gas-phase EI fragmentation ZrFCl + e⁻ → [ZrCl]⁺ + F + 2e⁻ by ωB97M-V//ωB97X-D3(BJ) (remark: not checked against measurements) => minimum energy thermochemically required for the reaction at 0 K 13.35 eV
the gas-phase dissociative electron attachment e⁻ + BMe3(PH3) → BMe2(PH3)⁻ + CH3 by r2SCAN-D4//ωB97X-D3(BJ) (remark: not checked against measurements) => minimum energy thermochemically required for the reaction at 0 K 2.83 eV
dissociative attachment process e + RuI2 → I⁻ + RuI in the gas phase by PBE0-D3(BJ)//ωB97X-D3(BJ) (remark: not checked against measurements) => minimum energy thermochemically required for the reaction at 0 K -0.13 eV
reaction RhF2(NH2)(g) + e⁻ → RhF(NH2)⁺(g) + F⁻(g) + e⁻ by PBE0-D3(BJ)//ωB97X-D3(BJ) (remark: not checked against measurements; a ground state's spin is unsure) => minimum energy thermochemically required for the reaction at 0 K 9.24 eV